First-principles data

[r²SCAN+rVV10] GdLiRb2I6 (Fm-3m, No. 225): net spin moment = 0.7 μB/atom
[DFT (r2SCAN)] ordered Fe7Ga0.5Al0.5 (Cmmm, No. 65): net spin moment = 2.2 μB/atom
[DFT (r2SCAN)] SrHf2F11 (Ibam): net spin moment = 0.1 μB/atom
[DFT (r2SCAN)] In5Co2Sc4 (P2/m, No. 10): net spin moment = 0.1 μB/atom
[DFT (r2SCAN)] NiScPa2S5 (Cmc21): net spin moment = 0.0 μB/atom
[DFT (r2SCAN)] PdSbO4 (P2/c, No. 13): net spin moment = 0.0 μB/atom
[r²SCAN+U] Sr4CoIr3O12 (P-1): net spin moment = 0.4 μB/atom
[DFT (r2SCAN)] Co3Zr2Sc (P-3m1, No. 164): net spin moment = 0.4 μB/atom
[DFT (r2SCAN)] TiVW2 (Immm): net spin moment = 0.0 μB/atom
[r²SCAN+U] FeLi5Br8 (Cmmm, No. 65): net spin moment = 0.0 μB/atom
[r²SCAN+U] MoNbMnO6 (P42nm, No. 102): net spin moment = 0.0 μB/atom
[DFT (r2SCAN)] W2V5Nb2 (P-1, No. 2): net spin moment = 0.0 μB/atom
[r²SCAN+U] FeAg2Rb3F9 (P-3m1, No. 164): net spin moment = 0.3 μB/atom
[r²SCAN+rVV10] Ag2MnSiSe4 (Pmn21): net spin moment = 0.0 μB/atom
[DFT (r2SCAN)] KBaEuWO6 (F-43m): net spin moment = 0.6 μB/atom
[DFT (r2SCAN)] CoRuSe4 (P21/c): net spin moment = 0.2 μB/atom